First-principles data

Compound & Theory & Remark & Result \\
\hline
Hf0.36Si0.26Nb0.23Y0.15O2.04 glass & r²SCAN+rVV10 & a learned potential made the glass & mass density (ρ) 5.87 g cm⁻³ \\
Ta0.34Hf0.29Y0.24Ti0.13O2.05 glass & r²SCAN+rVV10 & a learned potential made the glass & mass density (ρ) 7.367 g cm⁻³; tensile modulus 117.113 GPa; average cation coordination number 6.290; average bond length 2.106 angstrom; ΔE_form -3.469 eV atom⁻¹ \\
non-crystalline Fe0.74Sn0.26 & r²SCAN & a learned potential made the glass; some cells are partly ordered & mass density (ρ) 7.87 g cm⁻³ \\
silicon yttrium oxynitride glass (Y/(Si+Y) = 0.05, N/(N+O) = 0.91) & r²SCAN+rVV10 & a learned potential made the glass & mass density (ρ) 3.189 g cm⁻³; tensile modulus 236.889 GPa; average cation coordination number 4.139; average bond length 1.784 angstrom; ΔE_form -1.258 eV atom⁻¹ \\
Ge0.09Sb0.16Te0.75 glass & r²SCAN+rVV10 & a learned potential made the glass & mass density (ρ) 5.709 g cm⁻³; tensile modulus 20.458 GPa; average CN 2.560; average bond length 2.820 angstrom; ΔE_form 0.053 eV atom⁻¹ \\
Al0.46Si0.29B0.14Ca0.11O1.59 glass & r²SCAN+rVV10 & a learned potential made the glass & mass density (ρ) 2.589 g cm⁻³; tensile modulus 80.106 GPa; average cation coordination number 4.247; average bond length 1.800 angstrom; ΔE_form -3.051 eV atom⁻¹ \\
amorphous SiO2-Al2O3 (30.7 mol% Al2O3, balance SiO2) & r²SCAN+rVV10 & a learned potential made the glass & mass density (ρ) 2.54 g cm⁻³ \\
Hf0.6Al0.35Ta0.05O1.85 glass & r²SCAN+rVV10 & a learned potential made the glass & mass density (ρ) 7.764 g cm⁻³; tensile modulus 155.468 GPa; average cation coordination number 5.781; average bond length 2.019 angstrom; ΔE_form -3.530 eV atom⁻¹ \\
Ta0.8Ti0.13Si0.07O2.4 glass & r²SCAN+rVV10 & a learned potential made the glass & mass density (ρ) 6.74 g cm⁻³ \\
Sn0.42In0.31Ga0.27O1.71 glass & r²SCAN+rVV10 & a learned potential made the glass & mass density (ρ) 6.40 g cm⁻³ \\
Ti0.58Hf0.31Sr0.11O1.89 glass & r²SCAN+rVV10 & a learned potential made the glass & mass density (ρ) 5.723 g cm⁻³; tensile modulus 110.979 GPa; average cation coordination number 6.019; average bond length 2.085 angstrom; ΔE_form -3.466 eV atom⁻¹ \\
Sb0.25Se0.44S0.31 glass & r²SCAN+rVV10 & a learned potential made the glass & mass density (ρ) 4.30 g cm⁻³ \\
Al0.6Si0.22Ti0.18O1.7 glass & r²SCAN+rVV10 & a learned potential made the glass & mass density (ρ) 3.05 g cm⁻³ \\
Ge0.47Te0.23S0.3 glass & r²SCAN+rVV10 & a learned potential made the glass & mass density (ρ) 4.47 g cm⁻³ \\
Ta0.7Ti0.3O2.35 glass & r²SCAN+rVV10 & a learned potential made the glass & mass density (ρ) 6.697 g cm⁻³; tensile modulus 94.292 GPa; average cation coordination number 5.683; average bond length 1.956 angstrom; ΔE_form -3.087 eV atom⁻¹ \\
Al0.53B0.39Li0.08O1.42 glass & r²SCAN+rVV10 & a learned potential made the glass & mass density (ρ) 2.612 g cm⁻³; tensile modulus 93.707 GPa; average cation coordination number 3.944; average bond length 1.691 angstrom; ΔE_form -2.902 eV atom⁻¹ \\